Within DFT-HSE06, CoIrNb2Pb2 [P-4m2] is found to have a calculated density of 12.28 g/cc, an avg. NN distance r_NN of 2.619 Å, an avg. distance from Ir to its 8 NNs of 2.691 Å and an avg. distance from Co to its 8 NNs of 2.619 Å.
Within DFT-r2SCAN, N2P3Sc4Ta [Imm2] is found to have a calculated density of 5.242 g/cc, an avg. NN distance r_NN of 2.381 Å, a length of lattice vector a of 3.422 Å, a b lattice parameter of 5.001 Å, a lattice constant c of 17.83 Å and an avg. distance from N to its 6 NNs of 2.386 Å.